At the ωB97M-V//ωB97X-D3(BJ) level, gaseous PtMe2 (name: dimethylplatinum) shows a Pt 5d component of the MO hosting the attached electron after geometry relaxation of the anion of 50 %, a C 2p component of the MO hosting the attached electron after geometry relaxation of the anion of 38 %, a C 2s component of the MO hosting the attached electron after geometry relaxation of the anion of 4 % and a r_rms of the extra electron's orbital in the relaxed anion of 1.8 Å.